When an O atom (in CO; bonded to C) of reacted W(CO)6 (split into C5O5W (on Co) and CO (on Co)) on adsorbate-free Co(0001) (surface coverage 1.19 nm⁻²) is calculated with r²SCAN+rVV10 (remark: other products may be lower), the bond length O-C is 1.15 Å and the height above the adsorbate-free surface's top heavy atom is 3.0 Å. We ran HSE06 on tetragonal pentatungsten trisilicide (crystal structure from r2SCAN) and found that its ballistic conductance per area (across the (001) plane) is 0.397 ×10¹⁵ S/m², its ballistic conductance per area (across the (100) plane) is 0.463 ×10¹⁵ S/m², its ballistic conductance per area (across the (110) plane) is 0.442 ×10¹⁵ S/m², its ballistic conductance per area (across the (101) plane) is 0.427 ×10¹⁵ S/m² and its ballistic conductance per area (across the (111) plane) is 0.435 ×10¹⁵ S/m². We ran a collision-limit estimate on ωB97M-V//PBE0-D3(BJ) on the gas-phase reaction Ga(OSiMe3)3 → Ga(OSiMe3)2 + OSiMe3 (remark: not checked against measurements) and found that its log10 of an upper bound on the high-pressure rate constant in s⁻¹ (200 °C) is -28.1, its log10 of an upper bound on the high-pressure rate constant in s⁻¹ (300 °C) is -19.5 and its log10 of an upper bound on the high-pressure rate constant in s⁻¹ (400 °C) is -13.4. We ran rev-vdW-DF2 on an ordered monolayer of the amine C18H39N (R-NH2 → RNH2*, R = octadecyl) on bare Cu(111) substrate (molecular coverage 5.21 nm⁻², 2 per periodic cell) (remark: this kind of calculation missed its lab check) and found that its monolayer thickness (from the uncoated surface's top atom to the molecules', not counting H) is 23.1 Å. When an O atom (bonded to H and O; donating an H bond to O) of intact adsorbed H2O2 on clean amorphous InGaZnO4 (surface coverage 0.86 nm⁻²) is calculated with r²SCAN+rVV10 (remark: one small patch, and a learned potential made the glass; at best metastable, as a reacted form is lower), the bond length O-H is 1.00 Å, the bond length O-O is 1.45 Å, the hydrogen-bond length from H to its acceptor (donated to O) is 1.65 Å and the height above the adsorbate-free surface's top heavy atom is -0.3 Å. When the band of the bend of OH bonded to Hf and Si (the lower in wavenumber of 2 such; one mode per cell) at the reacting site before the step Hf-O-H* + SiCl4 → Hf-O-SiCl3* + HCl (earlier: HfCl4 binds at O-H and loses Cl as HCl, then H2O replaces the grafted group's Cl with OH, releasing HCl (three times)) on α-cristobalite SiO2(101) surface with 4.9 single silanol groups per nm² (1.6 nm² supercell) is calculated with PBEsol (remark: such values missed their lab check in r2SCAN+rVV10; less sure, as it couples to atoms that were held), the harmonic wavenumber is 546 cm-1. When a single Al atom on unsupported pristine trigonal-prismatic (1H) monolayer WSe2 at 2% equibiaxial tensile strain is calculated with RPBE on r²SCAN+rVV10 geometries (remark: the same calculation in r2SCAN+rVV10 missed its lab check; the saddle is unconfirmed), the energy relative to the free atom (at the transition state for passing through) is 1.13 eV. When an O atom (bonded to C and Zr) of gaseous methoxo(methyl)bis(methylcyclopentadienyl)zirconium (Zr(MeCp)2Me(OMe)) (isolated molecule) is calculated with HSE06 ΔSCF on r²SCAN+rVV10 geometries (remark: its lab check passed, but lacked some of these elements), the core-level O 1s binding energy (from the vacuum level, calibrated to one measured line) is 536.27 eV and the core-level O 1s binding-energy shift (relative to O bonded to 2 H in gaseous H2O) is -3.63 eV. We ran transition-state theory on rev-vdW-DF2//r²SCAN+rVV10 on the reaction [C6H13S]* + Mo(CO)6 → [C6H13S]Mo(CO)5* + CO at a full inhibitor layer of hexanethiol (bound by HexSH + OH* → C6H13S* + H2O; 4.5 per nm²) on a-Al2O3 with a surface OH coverage of 7.2 per nm² (1.11 nm² slab cell, gas phase at 10 Pa) (remark: not checked against measurements; from a constrained structure, not a true saddle; one patch of a glass that a learned potential made; the slab has a lower form; with estimated vibrations) and found that its Arrhenius activation energy of the reaction from the adsorbed state (250 °C) is 3.05 eV, its log10 of the rate constant of the reaction from the adsorbed state in s⁻¹ (250 °C) is -17.2, its log10 of the reverse rate constant in s⁻¹ (250 °C) is 1.0 and its log10 of the reaction probability per collision (250 °C) is -31.1. We ran ωB97M-V//ωB97X-D3(BJ) on the gas-phase dissociative ionization e⁻ + ZrCl3(NSi2H6) → ZrCl2(NSi2H6) + Cl⁺ + 2 e⁻ (remark: not checked against measurements) and found that its thermochemical threshold energy at 0 K is 17.96 eV. We ran ωB97M-V//ωB97X-D3(BJ) on the gas-phase oxidative addition of H2 to RhCl3 to form RhH2Cl3 and found that its Eckart tunneling factor at the highest transition state (100 °C) is 1, its Eckart tunneling factor at the highest transition state (200 °C) is 1, its Eckart tunneling factor at the highest transition state (300 °C) is 1 and its Eckart tunneling factor at the highest transition state (400 °C) is 1. We ran RPBE + Boltzmann transport on LiAg2Ge (Fm-3m, cubic) (remark: the same calculation in r2SCAN missed its lab check) and found that its phonon-limited resistivity at 295 K is 15.5 μΩ cm, its phonon-limited resistivity at 373 K is 19.8 μΩ cm and its phonon-limited resistivity at 673 K is 36.0 μΩ cm. When the Σ53 (6-41)[11-2] symmetric tilt grain boundary in rock-salt TiN is calculated with r²SCAN + Landauer transport (remark: this method missed its lab check on pure metals' clean boundaries; may not be converged), the specific resistance is 0.994 fΩ m², the mean electron reflection probability is 55.6 % and the Landauer conductance per area is 0.5591 ×10¹⁵ S/m². When Sc on Hf's site in monoclinic HfO2 (P21/c) (net spin 1 μB at charge 0 and 0 μB at charge -1) is calculated with HISS (remark: the same atoms are lower as another defect; the host also self-traps holes; such values missed their lab check), the vertical photoionization energy (hole release from charge 0) is 2.58 eV. We ran B2GP-PLYP-D3(BJ)//ωB97X-D3(BJ) on the gas-phase EI fragmentation pathway HOF + e⁻ → OH + F⁺ + 2e⁻ (remark: not checked against measurements) and found that its thermochemical threshold energy at 0 K is 19.22 eV. We ran DD-r²SCAN on a Ga dopant on a Si site in β-trisilicon tetranitride (total magnetic moment 1 μB for q = 0 and 0 μB for q = -1) and found that its transition level above valence band (0/-1) is 1.20 eV and its transition level below conduction band (0/-1) is 5.75 eV. We ran PBE0-D3(BJ)//ωB97X-D3(BJ) on the gas-phase bond fission of SnH3Br yielding SnH2Br + H (remark: not checked against measurements) and found that its bond dissociation energy at 0 K is 3.00 eV. We ran rev-vdW-DF2 on HI adsorbed on bare Mo(110) (coverage 0.89 per nm², reacted: split into I (on Mo) and H (on Mo), 1 I-H bond opened) (remark: the same calculation in r2SCAN+rVV10 missed its lab check; other products may be lower) and found that its reactive adsorption energy from the gas (negative if exothermic) is -3.37 eV. When an isolated pair of neutral Be and Sr atoms (lowest electronic state found, relative to the separate atoms) is calculated with scalar-relativistic ωB97M-V (remark: not checked against measurements), the interaction energy (0.35 Å apart) is 961.5 eV, the interaction energy (0.4 Å apart) is 692.4 eV, the interaction energy (0.45 Å apart) is 506.9 eV, the interaction energy (0.5 Å apart) is 378.8 eV, the interaction energy (0.6 Å apart) is 225.8 eV and the interaction energy (0.7 Å apart) is 144.1 eV. When an O atom (bonded to 3 In and 1 Zn; 3.64 Å from the defect) at interstitial H (charge -1; as a hydroxyl; nearest metals In at 2.6 Å, Ga at 2.7 Å, In at 2.7 Å, In at 3.1 Å and Zn at 3.2 Å) in amorphous In-Ga-Zn-O (In:Ga:Zn = 10:1:1) is calculated with r²SCAN (remark: not checked against measurements; a learned potential made the glass; metals trap two of the electrons, and in HSE06 such forms are almost never as stable as charge +1; includes a lasting rearrangement of the glass; without the cell's charged background, about 0.2 eV higher per unit of positive charge; with the core hole its sign may differ), the initial-state O 1s binding-energy shift (relative to its element's mean in the defect-free film) is 0.39 eV and the initial-state O 1s binding-energy shift (relative to the same atom without the defect) is 0.04 eV. We ran LAK on r²SCAN geometries on a Zn atom (bonded to 5 O at 1.88 to 2.45 Å) in amorphous In-Ga-Zn-O (In:Ga:Zn = 3:1:2) (quenched structure 4, no defects) (remark: such values missed their lab check; a learned potential made the glass) and found that its quadrupole coupling C_Q of ⁶⁷Zn is -22.9 MHz. When Ta-doped InGaZnO4 (R3m, 6.25% of In sites, 7.7×10²⁰ cm⁻³) (crystal with separate Ga and Zn layers, neutral dopants in a periodic supercell, undoped r2SCAN lattice parameters, without SOC) is calculated with TASK on r²SCAN geometries (remark: the same calculation in HSE06 missed its lab check), the calculated change in the band gap on doping (between the host-like band edges) is -0.066 eV. When the clean (101) surface of anatase TiO2 with 1.7 O nm⁻² exchanged for Cl at a ratio of 2 Cl per O (surface unit cell of 1.16 nm²) is calculated with r²SCAN+rVV10, the mean Bader charge (added Cl bonded to 2 Ti) is -0.59 e and the mean Cl-Ti bond length (added Cl bonded to 2 Ti) is 2.461 Å. We ran a collision-limit estimate on CCSD(T)//PBE0-D3(BJ) on the gas-phase reaction Fe(dmbd)(CO)3 → Fe(dmbd)(CO)2 + CO (dmbd: 2,3-dimethylbutadiene) (remark: not checked against measurements; a ground state's spin is unsure; a large T1 diagnostic) and found that its log10 of an upper bound on the high-pressure rate constant in s⁻¹ (200 °C) is -3.7, its log10 of an upper bound on the high-pressure rate constant in s⁻¹ (300 °C) is 0.4 and its log10 of an upper bound on the high-pressure rate constant in s⁻¹ (400 °C) is 3.2. We ran PBEsol on the step running along the [001] direction on the (110) facet of wolfram (Im-3m, cubic) (one atomic layer in height, derived from (310) without reconstruction, steps separated by terraces of width 4.5 Å) (remark: such dipoles came out smaller than the few measured ones) and found that its step dipole moment per period (positive if it lowers the work function) is 0.302 D. We ran LAK on r²SCAN geometries on an O atom (bonded to 3 In; 3.35 Å from the defect) at an O vacancy (charge +2; the missing O was bonded to 3 In and 1 Zn; nearest metals In at 2.1 Å, In at 2.2 Å, Zn at 2.3 Å, In at 2.7 Å and Zn at 3.2 Å) in amorphous In-Zn oxide (In:Zn = 2:1) (remark: such values missed their lab check; a learned potential made the glass; includes a lasting rearrangement of the glass) and found that its quadrupole coupling C_Q of ¹⁷O is 4.59 MHz. We ran LAK with a full core hole on r²SCAN geometries on an O atom (neighbours Ga at 1.80 Å (which has 4 O), In at 2.15 Å (6 O), In at 2.19 Å (6 O)) in amorphous In-Ga-Zn-O (In:Ga:Zn = 5:1:3) (non-defective cell, melt-quench realization 1, spectrum broadened by 1 eV, photon energies calibrated using the experimental ZnO peak) (remark: not checked against measurements; a learned potential made the glass) and found that its peak cross-section of the O K-edge absorption (1st of 2 peaks) is 1.32 Mb and its peak cross-section of the O K-edge absorption (2nd of 2 peaks) is 0.71 Mb. When the aqueous cleavage of the Ge-Ge bond of GeH(OH)2-GeH3 (a cluster model of germanium) by OH⁻ (3 further explicit waters, etchant at 1 mol/L, associative path) is calculated with r²SCAN-D4/SMD//B3LYP-D4 (remark: this method missed its lab check), the Gibbs energy of the product complex relative to the separated reactants (25 °C) is -5.0 kJ/mol. We ran r²SCAN+rVV10 on GaEt3 adsorbed on a free sheet of graphene (undissociated, 0.77 molecules/nm²) (remark: not checked against measurements) and found that its adsorption energy (negative if bound) is -0.69 eV. When the reaction N-AlEt2* + NH3 → N-AlEt(NH2)* + C2H6 (co-reactant's ligand exchange; following N-H* + AlEt3 → N-AlEt2* + C2H6; the grafted Al is bonded to one N and one NH2 of the surface) on AlN(10-10), with one NH2 on each top Al and one H on each top N (0.93 nm² cell) is calculated with r²SCAN+rVV10, the zero-point correction to the activation barrier (from the adsorbed state) is -0.11 eV, the zero-point correction to the transition-state energy (relative to the separated reactants) is -0.04 eV, the zero-point correction to the adsorption energy before reaction is 0.08 eV and the zero-point correction to the reaction energy (from the separated reactants to the separated products) is 0.02 eV. We ran B2GP-PLYP-D3(BJ)//ωB97X-D3(BJ) on the process e⁻ + AlCl(NH3) → Al(NH3)⁻ + Cl (DEA, gas phase, product anion as loosely associated fragments) (remark: not checked against measurements) and found that its thermochemical threshold energy at 0 K is 5.09 eV. When the first transition state in the aqueous cleavage of the Si-O bond of SiH2(OH)-OSiH3 (a cluster model of hydrogen silsesquioxane) by HF (3 further explicit waters, etchant at 1 mol/L, associative path; at this point: Si-F forms and 2 H transfers) is calculated with ωB97M-V/SMD//B3LYP-D4, the Si-O Wiberg bond order (bond to the leaving group) is 0.58, the intrinsic atomic orbital charge on the central Si is 1.38 e, the intrinsic atomic orbital charge on the leaving O is -1.04 e and the Si-F Wiberg bond order (forming bond) is 0.34.